Calculated properties

We ran r²SCAN on CaLa3Cu2 (Pmc21) and found that its absorption of a small sphere in water (400 to 700 nm) is 24 μm²/μm³ and its absorption of a small sphere in water (700 to 1350 nm) is 4.8 μm²/μm³.
We ran r²SCAN on La2PdPtSn4 (Pm) and found that its absorption of a small sphere in water (400 to 700 nm) is 15 μm²/μm³ and its absorption of a small sphere in water (700 to 1350 nm) is 6.5 μm²/μm³.
We ran r²SCAN on Mn (Im-3m) and found that its absorption of a small sphere in water (400 to 700 nm) is 18 μm²/μm³ and its absorption of a small sphere in water (700 to 1350 nm) is 14 μm²/μm³.
We ran r²SCAN on Sc3HfRh4 (R-3m) and found that its absorption of a small sphere in water (400 to 700 nm) is 20 μm²/μm³ and its absorption of a small sphere in water (700 to 1350 nm) is 7.4 μm²/μm³.
We ran r²SCAN on Y3Pt4Al4 (Immm) and found that its absorption of a small sphere in water (400 to 700 nm) is 20 μm²/μm³ and its absorption of a small sphere in water (700 to 1350 nm) is 5.0 μm²/μm³.
We ran r²SCAN on PrGa2Al2 (I4/mmm) and found that its absorption of a small sphere in water (400 to 700 nm) is 12 μm²/μm³ and its absorption of a small sphere in water (700 to 1350 nm) is 3.9 μm²/μm³.
When CeMgPd5P2 (P4/mmm) is calculated with r²SCAN, the absorption of a small sphere in water (400 to 700 nm) is 19 μm²/μm³ and the absorption of a small sphere in water (700 to 1350 nm) is 3.7 μm²/μm³.
We ran r²SCAN on TiW7 (Im-3m) and found that its absorption of a small sphere in water (400 to 700 nm) is 12 μm²/μm³ and its absorption of a small sphere in water (700 to 1350 nm) is 4.1 μm²/μm³.
We ran r²SCAN on ZrCuSi (I4/mmm) and found that its absorption of a small sphere in water (400 to 700 nm) is 13 μm²/μm³ and its absorption of a small sphere in water (700 to 1350 nm) is 6.5 μm²/μm³.
When YCoGe3 (Cmmm) is calculated with r²SCAN, the absorption of a small sphere in water (400 to 700 nm) is 12 μm²/μm³ and the absorption of a small sphere in water (700 to 1350 nm) is 6.9 μm²/μm³.
We ran r²SCAN on Mg2PdGa3 (P63/mmc) and found that its absorption of a small sphere in water (400 to 700 nm) is 11 μm²/μm³ and its absorption of a small sphere in water (700 to 1350 nm) is 3.0 μm²/μm³.
We ran r²SCAN on La3Pd4P4 (Immm) and found that its absorption of a small sphere in water (400 to 700 nm) is 14 μm²/μm³ and its absorption of a small sphere in water (700 to 1350 nm) is 7.1 μm²/μm³.
We ran r²SCAN on Cu3Si (Pmmm) and found that its absorption of a small sphere in water (400 to 700 nm) is 17 μm²/μm³ and its absorption of a small sphere in water (700 to 1350 nm) is 3.1 μm²/μm³.
We ran r²SCAN on Rh3In2Sb (Cmcm) and found that its absorption of a small sphere in water (400 to 700 nm) is 21 μm²/μm³ and its absorption of a small sphere in water (700 to 1350 nm) is 4.8 μm²/μm³.
We ran r²SCAN on LaCuGe (I41md) and found that its absorption of a small sphere in water (400 to 700 nm) is 16 μm²/μm³ and its absorption of a small sphere in water (700 to 1350 nm) is 6.2 μm²/μm³.
We ran r²SCAN on Mg3RuRh2In3 (P-62m) and found that its absorption of a small sphere in water (400 to 700 nm) is 19 μm²/μm³ and its absorption of a small sphere in water (700 to 1350 nm) is 5.8 μm²/μm³.